Calculated properties

1. Sn2AuNi2 [P3m1, No. 156], (11-20)-oriented surface, 6.4 Å thick film: LDA (remark: doubtful) density of states within about 0.2 eV of the Fermi energy 0.630 states/eV per atom